First-principles data

At the DFT (PBEsol) level, the (001) surface of YS2 (P21/c) (3.9 Å film) shows an electron affinity χ of 3.80 eV.

At the DFT (r2SCAN) level, the (010) surface of orthorhombic Ba3MgGe2 (barium magnesium germanide) (Ibam) (film thickness 7.7 Å) shows an electron affinity χ of 1.63 eV.

At the hybrid DFT (HSE06) level, wolframite-type NiMoO4(001) surface (film thickness 4.9 Å) (remark: not the ground state) shows an electron affinity χ of 4.61 eV.

According to HISS, a two-dimensional structure of InTe (indium telluride) has an electron affinity χ of 3.66 eV.

According to hybrid DFT (HSE06), the (010) surface of monoclinic Rb2Cu2ZrS4 (rubidium copper zirconium sulfide) (C2/m) (film thickness 7.6 Å) has an electron affinity χ of 2.29 eV.

At the DFT (LDA) level, the (110) surface of tetragonal BeCdSe2 (beryllium cadmium selenide) (I-42d) (film thickness 8.0 Å) shows an electron affinity χ of 3.99 eV.

At the hybrid DFT (HSE06) level, Sb replacing Pt in a sheet of MnPt3O8 (manganese platinum oxide) (site fraction 1/9) (remark: doubtful: the cell may not be fully relaxed) shows an electron affinity χ of 6.45 eV.

At the r2SCAN+D3(BJ)+SOC level, alpha-Na2UO4(100) surface (film thickness 14.2 Å) shows an electron affinity χ of 4.09 eV.

At the r2SCAN+D4 level, the (100) surface of FrCuO (Cmcm) (12.2 Å film) shows an electron affinity χ of 1.29 eV.

According to WC, the (11-20) surface of rhombohedral CaZrO3 (calcium zirconium oxide) (R3c) (film thickness 11.3 Å) has an electron affinity χ of 2.06 eV.

According to DFT (PBEsol), the (10-11) surface of rhombohedral CaSnO3 (calcium tin oxide) (R-3) (film thickness 13.6 Å) has an electron affinity χ of 2.98 eV.

At the HSEsol level, the (11-20) surface of KLi2AsBr6 (R-3) (10.0 Å film) shows an electron affinity χ of 3.89 eV.

According to hybrid DFT (HSE06), the (100) surface of monoclinic YFeF6 (yttrium iron fluoride) (C2/m) (film thickness 5.2 Å) has an electron affinity χ of 6.02 eV.

At the N12 level, the (001) surface of tetragonal Na4UO5 (sodium uranium oxide) (I4/m) (film thickness 6.9 Å) shows an electron affinity χ of 2.18 eV.

At the HSEsol level, the (11-20) surface of hexagonal ScInS2 (scandium indium sulfide) (P63/mmc) (film thickness 5.5 Å) shows an electron affinity χ of 2.83 eV.

At the DFT (PBEsol) level, tetragonal Ga5PAs2Sb2(100) surface (I-4m2) (film thickness 4.1 Å) shows an electron affinity χ of 4.05 eV.

According to HSE12+SOC, a sheet of SbSeCl (R-3m) (5 layers) (remark: doubtful) has an electron affinity χ of 5.29 eV.

According to r2SCAN+D3(BJ), a two-dimensional structure of rhombohedral Nb2W2O11 (niobium tungsten oxide) (R-3m) (1-layer-thick film) has an electron affinity χ of 6.45 eV.

According to PBEsol+D3(BJ), a thin (001)-oriented layer of RbAgS3 (rubidium silver sulfide) (≈10-Å-thick layer, indices in the ordered crystal's lattice basis) has an electron affinity χ of 3.26 eV.

According to DFT (PBEsol), the (11-20) surface of trigonal NaLiZnTe2 (sodium lithium zinc telluride) (P3m1) (film thickness 6.6 Å) has an electron affinity χ of 3.15 eV.

According to hybrid DFT (HSE06), the (11-20) surface of trigonal TaWN2 (tantalum tungsten nitride) (P3m1) (film thickness 7.5 Å) has an electron affinity χ of 3.63 eV.

At the HISS level, monoclinic ordered Hg0.6Zn0.4Te(100) surface (C2) (film thickness 15.0 Å) shows an electron affinity χ of 4.12 eV.

According to rMS-RPBEl, the (11-20) surface of SrPtPoO6 (P312) (10.8 Å film) has an electron affinity χ of 5.04 eV.

At the DFT (LDA) level, a two-dimensional structure of 2H-WTe2 (P63/mmc) (2L) shows an electron affinity χ of 3.90 eV.